Computed values

CoI2 on Co/Si-terminated CoSi2(110) / rev-vdW-DF2 / minimum adsorbate–surface Co–Si distance: 2.26 Å / shortest Co(adsorbate)–Co(surface) bond length: 2.71 Å / minimum adsorbate–surface I–Co distance: 2.60 Å / internal Co-I bond length of the adsorbate: 2.62 Å
Co(CH2CHCH2)(CO)3 adsorbate on the CoSi(100) slab with mixed Co–Si termination and a pre-existing adlayer of 2.6 CH2CHCH2 units per nm², slab cell with a surface area of 1.56 nm² / rev-vdW-DF2 / minimum adsorbate–surface Co–Si distance: 2.19 Å / shortest Co(adsorbate)–Co(surface) bond length: 2.62 Å / minimum adsorbate–surface C–Co distance: 1.81 Å / minimum adsorbate–surface C–Si distance: 2.39 Å / minimum adsorbate–surface O–Si distance: 1.85 Å / longest cobalt-carbon bond length in the adsorbate: 2.18 Å